When 2H-WTe2 is calculated with rev-vdW-DF2 (remark: doubtful), the directionally averaged hole effective mass (harmonic mean) is 1.122 m₀. We ran PBEsol on BaCaHf2O6 in Imm2, orthorhombic (remark: doubtful) and found that its directionally averaged hole effective mass (harmonic mean) is 0.965 m₀. We ran PBE on SnGeSeS3 in P1, triclinic (-1% uniaxial strain along [001]) (remark: doubtful) and found that its directionally averaged hole effective mass (harmonic mean) is 0.825 m₀. We ran LAK on AsGa2BN4 in Pm (on the lattice of InGa2BN4) (remark: doubtful: this method may have relaxed the cell to another structure than the given one) and found that its directionally averaged hole effective mass (harmonic mean) is 1.627 m₀. When W2Mo2S3Se5 in P3m1 (-2% biaxial strain in the (0001) plane) is calculated with PBE+D3(BJ), the directionally averaged hole effective mass (harmonic mean) is 1.230 m₀, the strain energy Es is 12.39 meV/atom and the average of the two in-plane principal stresses (tension taken as positive) is -5.352 GPa. When Hf4Pt3NiGe4 in R3m (on the lattice of Ti4Pt3NiGe4) is calculated with optB88-vdW, the directionally averaged hole effective mass (harmonic mean) is 0.479 m₀. We ran PBEsol on YScGa2O6 in P-3m1, trigonal (+3% biaxial strain in the (10-10) plane) and found that its directionally averaged hole effective mass (harmonic mean) is 1.181 m₀, its strain energy Es is 16.30 meV/atom and its average of the two in-plane principal stresses (tension taken as positive) is 7.542 GPa. When GaAl4As5 in I-4 is calculated with AM05, the directionally averaged hole effective mass (harmonic mean) is 0.195 m₀. When zinc-blende GaP in F-43m (+1.2% biaxial strain in the (001) plane) is calculated with PBEsol+D3, the directionally averaged hole effective mass (harmonic mean) is 0.181 m₀. As measured, unstrained GaP (F-43m) has a hole mass of 0.67 m_e (300 K). We ran vdW-DF2 on PbZnSSe in P3m1 (remark: doubtful: the gap is so narrow that the bands may be inverted) and found that its directionally averaged hole effective mass (harmonic mean) is 0.316 m₀. When NaInI2O6 in Pc, monoclinic (-0.75% biaxial strain in the (001) plane) is calculated with PBEsol (remark: doubtful), the directionally averaged hole effective mass (harmonic mean) is 1.294 m₀. We ran PBEsol on 24R-SiC (+3% biaxial strain in the (0001) plane, other dimensions held) and found that its directionally averaged hole effective mass (harmonic mean) is 0.509 m₀, its strain energy Es is 32.76 meV/atom and its average of the two in-plane principal stresses (tension taken as positive) is 15.90 GPa. As measured, SiC (6H, P63mc) has a hole mass of 1 m_e (p-type, Hall measurements). When PbNb2O6 in R3, rhombohedral is calculated with PBEsol, the directionally averaged hole effective mass (harmonic mean) is 2.102 m₀. We ran rev-vdW-DF2 on InCrBr3 in P2_1/c, monoclinic (-1.5% biaxial strain in the (001) plane, other dimensions held) (remark: doubtful: the gap is so narrow that the bands may be inverted) and found that its directionally averaged hole effective mass (harmonic mean) is 1.479 m₀. When SnBiSbS4 in R3m, rhombohedral is calculated with rVV10 (remark: doubtful), the directionally averaged hole effective mass (harmonic mean) is 0.328 m₀. When Bi2InGaO6 in P-6m2, hexagonal (on the lattice of Lu2InGaO6) is calculated with PBE, the directionally averaged hole effective mass (harmonic mean) is 1.262 m₀. We ran AM05 on BaSr2Zr3O9 in P4/mmm, tetragonal and found that its directionally averaged hole effective mass (harmonic mean) is 1.280 m₀. When InGaAl2O6 in R3, rhombohedral is calculated with PBE, the directionally averaged hole effective mass (harmonic mean) is 1.840 m₀. When KYTi2O6 in Amm2, orthorhombic (on the lattice of KYHf2O6) is calculated with r²SCAN, the directionally averaged hole effective mass (harmonic mean) is 1.578 m₀. When Mg4ZnO5 in R-3m, rhombohedral is calculated with PBE, the directionally averaged hole effective mass (harmonic mean) is 1.257 m₀, the VRH shear modulus G is 97.12 GPa, the E_Hill is 240.2 GPa, the C11 is 304.8 GPa and the C12 is 82.87 GPa. We ran mBJ on MgZnO2 in R-3m (-2% biaxial strain in the (0001) plane) and found that its directionally averaged hole effective mass (harmonic mean) is 1.465 m₀. We ran PBE on ZnPdO2 in Pmna and found that its directionally averaged hole effective mass (harmonic mean) is 1.225 m₀. When TiSi2O6 in C222, orthorhombic (-1.5% biaxial strain in the (001) plane) is calculated with r²SCAN, the directionally averaged hole effective mass (harmonic mean) is 1.991 m₀, the strain energy Es is 2.683 meV/atom and the average of the two in-plane principal stresses (tension taken as positive) is -1.724 GPa. We ran PBE+D3 on Zn4SnGeSi2N8 in P1, triclinic and found that its directionally averaged hole effective mass (harmonic mean) is 0.679 m₀.